Calculated properties

HSE06 gives As substituting for Nb in KNbO3 (Pm) (1 in 8) (remark: doubtful: the cells may differ in a second way, such as a distortion that only some of them made, so their differences needn't come from the stated change) a calculated largest Eg near the Fermi energy of 3.101 eV and a calculated gap between the highest occupied and lowest unoccupied levels of 3.101 eV.

HSE06 gives an AuCs2Br7(100) slab (I4/mmm) (4.0 Å thick layer) a calculated direct gap Eg,dir of 1.710 eV.